Formula	Case	Theory	N(E) within ~0.4 eV of E_F [states/eV per atom]
B8 aluminum monophosphide	silver-for-aluminum substitution (Ag_Al), 1-in-24 replacement	PBEsol	0.240